Calculations on L12 MnNi3 (Pm-3m, cubic) with r²SCAN yield a largest atomic magnetic moment of 3.54 μB, a J_s of 1.45 T and a modulus of the electron spin polarization P(E_F) of 30 %. When it is measured, the ordered moment is 3.18 μB (Cu3Au type, ordered, for Mn, 298 K, neutron diffraction) and the saturation magnetisation is 1.09 T (0 K, atomically ordered, absolute saturation).

With r²SCAN, we obtain for MgMn2Sb2 (P-3m1, trigonal) a largest atomic magnetic moment of 4.20 μB and a J_s of 0.00 T.